DFT results

At the DFT-HSE06 level, an O monovacancy neighboring an Al-for-Sn substitution in rutile SnO₂ (P4₂/mnm) (charge +2, spin 1/2, about Cs symmetry, nucleus: Sn with 6 O at 2.04 to 2.10 Å, 4.91 Å from the atom with the most spin, mean of 2 alike) (remark: the isotropic part lacks core polarization) shows a principal ¹¹⁹Sn hyperfine value (smallest in size) of 10.2 MHz, a principal ¹¹⁹Sn hyperfine value (middle in size) of 11.6 MHz and a principal ¹¹⁹Sn hyperfine value (largest in size) of 11.7 MHz.
At the DFT-HSE06 level, a F interstitial defect neighboring a Sn-for-Si substitution in alpha-quartz SiO₂ (charge 0, spin 1/2, about C1 symmetry, nucleus: Sn with 4 O at 1.90 to 2.07 Å and 1 F at 2.02 Å, part of the defect, 2.07 Å from the atom with the most spin) (remark: HSE06, which gave the structure, may spread the hole too far; the isotropic part lacks core polarization) shows a principal ¹¹⁹Sn hyperfine value (smallest in size) of 180 MHz, a principal ¹¹⁹Sn hyperfine value (middle in size) of 183 MHz and a principal ¹¹⁹Sn hyperfine value (largest in size) of 213 MHz.
According to DFT-HSE06, a Si self-interstitial neighboring a substitutional Sn atom in Si (charge +1, spin 1/2, about Cs symmetry, nucleus: Sn with 5 Si at 2.52 to 2.68 Å, part of the defect, 2.68 Å from the atom with the most spin) (remark: this charge is never the stable one; rough, as it's sensitive to the k-mesh; the isotropic part lacks core polarization) has a principal ¹¹⁹Sn hyperfine value (smallest in size) of -9.41 MHz, a principal ¹¹⁹Sn hyperfine value (middle in size) of -10.7 MHz and a principal ¹¹⁹Sn hyperfine value (largest in size) of -21.8 MHz.